{"compound": "GeBi2Te4", "system": "V(Ge)⁰ in a sheet, 28-atom simulation cell, biaxially strained in-plane by +1%", "method": "GGA-PBE", "largest on-site spin moment [Bohr magnetons]": 0.000}
{"compound": "bismuth oxyselenide (Bi2O2Se)", "space_group": "No. 139", "system": "P(Se), 1 out of 5", "method": "r2SCAN+D3(BJ)", "largest on-site spin moment [Bohr magnetons]": 0.480}
{"compound": "α-titanium trichloride", "system": "2D sheet, 2 ML", "method": "HSE06", "largest on-site spin moment [Bohr magnetons]": 0.918}
{"compound": "Rb2KVF6", "space_group": "Fm-3m", "method": "TPSS", "largest on-site spin moment [Bohr magnetons]": 1.852}
{"compound": "Bi2Sb2S3Te3", "system": "Ti substituting for Sb (6-fold site) in a sheet, 1 in 4", "method": "revPBE", "largest on-site spin moment [Bohr magnetons]": 0.565}
{"compound": "Na17CdSb6", "space_group": "No. 189", "method": "GGA-PBE", "remark": "doubtful", "largest on-site spin moment [Bohr magnetons]": 0.000}
{"compound": "O3-type sodium chromium disulfide(11-20) surface", "space_group": "No. 166", "system": "5.3 Å thick layer", "method": "r²SCAN", "largest on-site spin moment [Bohr magnetons]": 3.137}
{"compound": "NaLiTaNbO6", "space_group": "No. 146", "system": "Nb(Na)⁰, periodic cell with 40 atoms", "method": "GGA-PBEsol", "remark": "doubtful", "largest on-site spin moment [Bohr magnetons]": 0.612}
{"compound": "Ni2HfTiO6", "space_group": "No. 146", "method": "GGA-PBE", "remark": "doubtful", "largest on-site spin moment [Bohr magnetons]": 1.544}
{"compound": "CoMgZn3O5", "space_group": "No. 44", "method": "GGA-PBE", "largest on-site spin moment [Bohr magnetons]": 2.561, "E_mix (ref. CoZn4O5 and CoMg4O5, both Immm) [meV/atom]": -2.910}
{"compound": "manganese selenite (MnSeO3)", "space_group": "No. 62", "system": "(100) facet, 12.0 Å thick layer", "method": "LDA", "remark": "not the ground state", "largest on-site spin moment [Bohr magnetons]": 4.802}
{"compound": "Li2VAlO4", "space_group": "No. 59", "method": "PBE+U", "largest on-site spin moment [Bohr magnetons]": 1.862}